1. In2Al3As5 [I-4m2], on the lattice of Ga2Al3As5: PBEsol frequency of the lowest Γ-point optical mode (negative values denote imaginary frequencies) 30.39 cm⁻¹
2. ScZrN₂ [P4/mmm], -1.5% [110] uniaxial strain, lateral dimensions fixed: PBEsol N(E) within ~0.2 eV of E_F 0.214 states/eV per atom, average Fermi velocity 8.961 10⁵ m/s, strain energy 4.451 meV/atom, uniaxial stress σ (positive in tension) -8.517 GPa
3. beta-Sn, ε_biax = +2% in the (110) plane, all other strains zero: r2SCAN frequency of the lowest Γ-point optical mode (negative values denote imaginary frequencies) 48.30 cm⁻¹
4. ZnBe4Se2Te3 [I-4m2]: r2SCAN electron band mass 0.31 m_0
5. PbGe2Si7 [R3m]: HSE06 calculated energy gap 0.00 eV
6. LaNiGa [C2/m]: PBEsol ΔH_f -0.54 eV per atom
7. BiSe2S3F [P1]: PET-MAD-S 1.6+D3(BJ) (machine-learned potential) polycrystalline shear modulus in the Voigt-Reuss-Hill approximation 9.78 GPa, Young's modulus (Voigt–Reuss–Hill average) 24.31 GPa, Voigt-Reuss-Hill Poisson ratio ν_VRH 0.242
8. YWO4 [Cmmm]: mBEEF N(E) within ~0.2 eV of E_F 0.404 states/eV per atom
9. InAlB₂Sb₄ [Pmm2]: HSE06 volume 24.4 Å³/atom
10. CaOsO₄ [I4₁/a]: r2SCAN (remark: doubtful: two programs disagree under PBEsol) ΔH_f -1.86 eV per atom
11. Ca₂SnS₄ [Pbam]: HISS calculated energy gap 2.17 eV; vs observed: Ca2SnS4 (orthorhombic): band gap = 2.32 eV
12. HfSnPtSe₆ [R3]: optB88-vdW calculated lowest direct bandgap 1.109 eV
13. TaIn₂F₈ [C2/m]: r²SCAN+rVV10 (remark: doubtful: two programs disagree under rVV10) c-axis lattice parameter 4.977 Å, conventional unit-cell parameter β 98.47 deg
14. ScInS₂ [R-3m], (0001)-plane biaxial strain: -0.5%: HSE06 volume 22.6 Å³/atom
15. Zr₂GaC [R-3m]: PBEsol calculated energy gap 0.00 eV
16. LaMo₂Si₂C [P4/mmm], +2.4% [110] uniaxial strain, lateral dimensions fixed: r2SCAN N(E) within ~0.2 eV of E_F 0.434 states/eV per atom, strain energy 9.236 meV/atom, uniaxial stress σ (positive in tension) 7.321 GPa